Calculated properties

| crystal | case | theory | shortest adsorbate–surface Cl–Mo distance (Cl of the adsorbate, Mo of the surface) [Å] | vertical distance of the precursor's Mo above the undisturbed layer's highest heavy atom [Å] | net Bader charge of the adsorbed molecule [e] |
|---|---|---|---|---|---|
| clean Mo(110) surface | MoCl5 adsorbed on a full inhibitor layer of benzenethiol (bound by PhSH → C6H5* + S* + ½ H2; 2.0 per nm²), A = 1.54 nm² per cell | r²SCAN+rVV10 | 2.48 | 1.7 | -1.31 |